Simulation summary

Q: What does HSE06 give for C on N's site next to Y on Al's site in wurtzite AlN [P63mc] (charge 0, spin 1/2, about C3v symmetry, nucleus: Al with 3 N at 1.88 to 1.89 Å and 1 C at 1.94 Å, 1.94 Å from the atom with the most spin, mean of 3 alike) (remark: the isotropic part lacks core polarization)?
A: The isotropic component of the aluminum-27 hyperfine interaction is -28.9 MHz and the ²⁷Al dipolar hyperfine coupling b (A<sub>∥</sub> = a<sub>iso</sub> + 2b) is 1.34 MHz.